Calculated properties

When YCl2(NiPr2) → YCl(NiPr2) + Cl (gas phase) is calculated with ωB97M-V//ωB97X-D3(BJ) (remark: not checked against measurements), the bond dissociation energy at 0 K is 5.54 eV. When the gas-phase dissociation Cu(acac)(py) → Cu(acac) + pyridine (acac: acetylacetonato, py: pyridine) is calculated with ωB97M-V//ωB97X-D3(BJ) (remark: not checked against measurements), the bond dissociation energy at 0 K is 1.30 eV. We ran CCSD(T)//ωB97X-D3(BJ) on the gas-phase dissociation ZrF4(OH2) → ZrF3(OH2) + F (remark: not checked against measurements) and found that its bond dissociation energy at 0 K is 6.78 eV. We ran r2SCAN-D4//ωB97X-D3(BJ) on the gas-phase dissociation V(vinyl)4 → V(vinyl)3 + C2H3 (remark: not checked against measurements) and found that its bond dissociation energy at 0 K is 2.22 eV. We ran r2SCAN-D4//ωB97X-D3(BJ) on the gas-phase dissociation TeMe(OSiMe3) → Te(OSiMe3) + CH3 (remark: not checked against measurements) and found that its bond dissociation energy at 0 K is 2.04 eV. We ran r2SCAN-D4//ωB97X-D3(BJ) on the gas-phase dissociation IrCp(NCMe) → Ir(NCMe) + Cp (NCMe: acetonitrile) (remark: not checked against measurements) and found that its bond dissociation energy at 0 K is 4.71 eV. We ran B2GP-PLYP-D3(BJ)//ωB97X-D3(BJ) on the gas-phase dissociation TiEt4 → TiEt3 + C2H5 (remark: not checked against measurements) and found that its bond dissociation energy at 0 K is 2.69 eV. We ran PBE0-D3(BJ)//ωB97X-D3(BJ) on the gas-phase dissociation Co(CO)(NO)(NMe3) → Co(NO)(NMe3) + CO (remark: not checked against measurements) and found that its bond dissociation energy at 0 K is 1.50 eV. When the gas-phase dissociation BCl2(hfac) → BCl(hfac) + Cl (hfac: hexafluoroacetylacetonato) is calculated with PBE0-D3(BJ)//ωB97X-D3(BJ) (remark: not checked against measurements), the bond dissociation energy at 0 K is 2.54 eV. When the gas-phase dissociation VCl3(NMe2) → VCl2(NMe2) + Cl is calculated with CCSD(T)//ωB97X-D3(BJ) (remark: not checked against measurements; some of this molecule's thresholds have a large triples correction; spin-contaminated), the bond dissociation energy at 0 K is 3.54 eV. When the unimolecular gas-phase decomposition of Cr(CO)4(PF3) to Cr(CO)4 + PF3 is calculated with B2GP-PLYP-D3(BJ)//ωB97X-D3(BJ) (remark: not checked against measurements), the bond dissociation energy at 0 K is 1.77 eV. We ran B2GP-PLYP-D3(BJ)//ωB97X-D3(BJ) on the gas-phase dissociation SnF(hmds) → SnF + hmds (hmds: bis(trimethylsilyl)amido) (remark: not checked against measurements) and found that its bond dissociation energy at 0 K is 3.77 eV.